Computed values

The initial uptake of MoO2Cl2 after the inhibitor 3-hexyne (100 Pa; a layer with a one-molecule gap in each cell wherever it stays) on clean TiN(100) vs. a-HfO2 with 6.7 OH/nm² (P_prec = 10 Pa) was studied in transition-state theory on rev-vdW-DF2//r2SCAN+rVV10 (no better than guessing on published processes) (remark: this method missed its lab check on sticking probabilities; first steps on ideal surfaces, not a film's selectivity; one patch of a glass that a learned potential made; this approach missed its lab check on selectivity; uptake on TiN(100) is rough), where its orders of magnitude in uptake-rate ratio, TiN(100) over HfO2, at 250 °C equals 0.0, its orders of magnitude in uptake-rate ratio, TiN(100) over HfO2, at 400 °C equals 0.1 and its orders of magnitude in uptake-rate ratio, TiN(100) over HfO2, at 550 °C equals 0.4.